Compound	Symmetry	System	Theory	Remark	Result	measured
trigonal In2Al4P3As3	P3m1, trigonal	-	PET-OMAD-S (machine-learned potential)	-	lowest q = 0 optical phonon frequency ν_opt (minus sign if imaginary) 33.66 1/cm	-
trigonal TaMoSi2C4	P3m1, trigonal	-	PBEsol	-	E_form 0.14 eV/atom	-
trigonal TlGaSSe	P3m1, trigonal	-	r2SCAN+D3(BJ)	-	calculated E_g 0.39 eV	-
orthorhombic TiMo5NiPt	Pmm2, orthorhombic	-	r²SCAN	-	E_form -0.12 eV/atom	-
Sr4GeTeSe4	I4/m	-	PET-OMat-S (machine-learned potential)	-	shear modulus (VRH average) 24.99 GPa; aggregate Young's modulus Y (VRH) 62.23 GPa; elastic constant C11 82.75 GPa; elastic constant C12 22.64 GPa; elastic constant C13 14.69 GPa; elastic constant C33 97.02 GPa	-
tetragonal Sr3MnFeO7	I4mm, tetragonal	-	r²SCAN	-	volume per atom 12.2 Å3/atom	-
orthorhombic Li5NBr2	Immm, orthorhombic	-	PBEsol	doubtful	directional harmonic mean hole mass ⟨1/m_h*⟩⁻¹ 4.367 mₑ	-
MoCoSi	F-43m	-	r²SCAN	-	volume per atom 14.0 Å3/atom	-
pseudocubic Si3P4	P-43m	-	r²SCAN	-	E_form -0.14 eV/atom	-
hexagonal Y3Ir2AgIn3	P-62m, hexagonal	external pressure of 4 GPa	optB88-vdW	-	density of states N(E) averaged over approximately E_F ± 0.2 eV 0.652 states/eV per atom	-
YPdP	P-6m2	-	PBEsol	-	lowest q = 0 optical phonon frequency ν_opt (minus sign if imaginary) 92.31 1/cm	-
orthorhombic MgNi5	Cmmm, orthorhombic	-	r²SCAN	doubtful	m_L (most magnetic element) 0.043 μB	-
orthorhombic BaCaCdSb2	Cmc2_1, orthorhombic	-	HSE06	-	E_form -1.01 eV/atom	-
orthorhombic Sc3Hf2ZrRu3Ir3	Imm2, orthorhombic	-0.75% equibiaxial strain in (010)	r²SCAN	-	volume per atom 16.7 Å3/atom	-
rhombohedral TiHfN2	R-3m, rhombohedral	-	PBEsol	-	calculated E_g 0.00 eV	-
rhombohedral Mg2InVO6	R3, rhombohedral	-	WC	-	volume per atom 10.8 Å3/atom	-
hexagonal Sr2Zn2GeSn	P-6m2, hexagonal	-	HSE12s	-	volume per atom 26.9 Å3/atom	-
tetragonal Ti6MoFe	I4/mmm, tetragonal	ε_[001] = +0.75%, uniaxial	PBEsol	-	density of states N(E) averaged over approximately E_F ± 0.2 eV 1.358 states/eV per atom; elastic strain energy 0.212 meV per atom; σ (uniaxial, tension positive) 1.027 GPa	-
tetragonal Cu4O3	I4_1/amd, tetragonal	ε_[100] = -1.5%, uniaxial	r²SCAN	-	calculated E_g 0.00 eV	Cu4O3 (paramelaconite, I41/amd): optical gap 1.75 eV (298 K, approximate, sputtered film, direct allowed transition assumed, Tauc plot)
Ca2Co2CuO5	Amm2	+2% biaxial strain in the (001) plane	v2-sregTM	-	calculated E_g 0.00 eV	-
orthorhombic SrCoF4	Cmcm, orthorhombic	-	PBEsol+DMFT	-	maximum long-time d-shell magnetic moment in the paramagnetic phase 2.922 μB; maximum instantaneous local moment of a d shell 2.935 μB	-
hexagonal TaCu5	P-62m, hexagonal	-	rev-vdW-DF2	-	density of states N(E) averaged over approximately E_F ± 0.2 eV 0.423 states/eV per atom; energy relative to the P4/mmm phase 20.34 meV per atom	-
Au5NiSb	P4/mmm	-	HSE06	-	E_form 0.13 eV/atom	-
trigonal Nb4Mo3Ir2	P-3m1, trigonal	-	PBEsol	-	volume per atom 16.0 Å3/atom	-
monoclinic In4TeS3	C2/m, monoclinic	ordered Cm structure with 0% unlike-atom pairs	PET-MAD-S 1.6 (machine-learned potential)	-	energy relative to the Pm ordering 7.248 meV per atom	-
Zn2STe	I-42d	-	PBEsol	-	compression modulus 62 GPa	-
YSc4Ni5	P4/mmm	-	MACE-MPA-0 (machine-learned potential)	without LO-TO splitting	maximum zone-center phonon frequency (no LO-TO splitting) 230 1/cm	-
monoclinic YAlCl6	C2, monoclinic	+2% equibiaxial strain in (001)	r2SCAN+D3(BJ)	doubtful: two programs disagree under rev-vdW-DF2	m_e* 1.49 mₑ	-
C5H4N2O2	P21/m	at 4 GPa	HSE06+D3(BJ)	without LO-TO splitting	maximum zone-center phonon frequency (no LO-TO splitting) 3352 1/cm	-
monoclinic SrWO4	P2/c, monoclinic	uniaxially strained by +3% along [001], zero transverse strain	mBEEF	-	directional harmonic mean hole mass ⟨1/m_h*⟩⁻¹ 2.124 mₑ	-
hexagonal Fe4InGaN2	P-6m2, hexagonal	-	HSE06	doubtful	E_form 0.10 eV/atom	-
trigonal Ti3MoPd2	P-3m1, trigonal	-	MS2	-	density of states N(E) averaged over approximately E_F ± 0.4 eV 0.962 states/eV per atom	-